Simulation summary

compound & system & method & remark & breaking Si-F bond distance at the TS [angstrom] & magnitude of the imaginary frequency at the transition state in the rigid-slab approximation [cm-1] & net charge on the adsorbate at the saddle point (Bader partitioning) [e] & ZPE(TS) − ZPE(reactant state) [eV] \\
\hline
the reaction SiF2CH3* → SiFCH3* + F* on Si/Ti-terminated Ti5Si3(0001) & - & rev-vdW-DF2 & the program warned about an electronic state & 2.22 & 166 & -0.84 & -0.03 \\
surface reaction SiF$_{4}$_ad → SiF$_{3}$_ad + F_ad on Si-terminated NbSi$_{2}$(10-12) in the presence of 5.2 coadsorbed Cl per nm² & A = 1.53 nm² & rev-vdW-DF2 & - & 1.71 & 61 & -0.40 & -0.04 \\